K2NiF4-type SrLaCoO4 in #107, (110) surface plane, a half layer of O termination above SrLaCoO2 | r2SCAN+U | surface energy: 1.35 J/m2
Hf2Ag in #139, (103) surface plane, Hf2Ag termination above Hf2Ag | r²SCAN | surface energy: 1.85 J/m2
Hf3Zr2Fe2 in #12, (001) surface plane, Hf termination above Fe | r²SCAN | surface energy: 2.05 J/m2
Rb2Co3S4 in #72, (101) surface plane, S termination above S | r²SCAN | surface energy: 0.49 J/m2
Ga7AlO12 in #2, (010) surface plane, O termination above Ga, O, Ga, 2 O, Ga, O, Ga, O, O and Al | r²SCAN | surface energy: 1.66 J/m2
calcium metagermanate perovskite in #62, (100) surface plane, 2 O termination above Ca | r²SCAN | surface energy: 1.37 J/m2
K2In2B2P4O16(OH)2 in P-1, (001) surface, ending in O over K | r²SCAN | surface energy: 0.55 J/m2
magnesium telluride (MgTe) in #136, (001) surface plane, MgTe termination above MgTe | r2SCAN+rVV10 | surface energy: 0.47 J/m2